Computed values

## stannite CdAg2GeSe4 in I-42m
r2SCAN results
lattice constant a: 5.895 Å
lattice constant c: 12.18 Å

## Ba2MgAu in R3m, (11-20) surface, 9.5 Å film
vdW-DF-C09 results
work function: 1.62 eV

## InGa3S4 in Cm
rev-vdW-DF2 results
formation energy: -0.69 eV/atom

## SnAgF6 in P-1, neutral V_Sn center, relative to the pure elements, supercell of 32 atoms
r2SCAN results
formation energy: 11.51 eV

## (010)-oriented GaIn2Sb3 surface in Imm2, slab thickness = 13.5 Å
r2SCAN results
surface energy: 0.48 J/m2

## (11-20)-oriented AuSrAs surface in P-6m2, slab thickness = 8.9 Å
HSE06 results
ionization energy: 3.89 eV

## (010)-oriented ordered Mg0.5Zn0.5S surface in Pmc2_1, slab thickness = 20.3 Å
PBEsol+D3 results
ionization energy: 6.11 eV

## Zr2MoAu in P4/mmm, (110) surface, 9.6 Å film
r2SCAN+SOC results
remark: doubtful: it includes the strain energy of another functional's geometry
surface energy: 1.86 J/m2

## Ti2SbS in R3m
r2SCAN+D3(BJ)-ATM results
density of states within about 0.4 eV of the Fermi level: 0.630 states/eV per atom

## MoHf2O6 in C2/m, vanadium on the Hf site, 25% V doping
HSE06 results
calculated gap between filled and empty levels: 1.179 eV
net spin moment of the cell: 5 μB
largest spin moment on one atom: 1.695 μB

## Rh2V in Pnma
PBEsol results
volume: 13.4 Å³/atom

## Pd5Au in Cmmm
PBEsol results
lowest optical phonon at the zone centre (negative if imaginary): 112.2 cm⁻¹